Computed values

Pb2SSe in R-3m, +3% shear strain between [1-100] and [0001] by RPBE => strain energy E_s 3.332 meV per atom, shear stress 1.210 GPa
LuNiFeO4 in R3m, +2.4% biaxial strain in the (0001) plane by DFT (PBE) (remark: doubtful) => total magnetic moment per atom 0.7 Bohr magnetons per atom
Sc3Zr2N3O4 in #71 by DFT (PBEsol) => E_form -2.2 eV atom⁻¹
MnPtNi2 in #10 by DFT (PBE) => volume 13 A^3/atom
SrCaAsI in #25 by DFT (PBEsol) (remark: doubtful) => static dielectric constant 9
TaNbC2 in #6, in the unit cell of TaNbN2 by r2SCAN meta-GGA => average DOS within approximately ±0.4 eV of the Fermi level 0.442 states/eV per atom
double perovskite Ba2YNbO6, -1% biaxial strain parallel to (111) by DFT (PBEsol) (remark: doubtful: the result may have an error that comes from the set-up or the analysis) => hole effective mass (harmonic mean over directions) 1.418 mₑ
CrPtPdNi in Cmmm by DFT (PBE) => volume 14 A^3/atom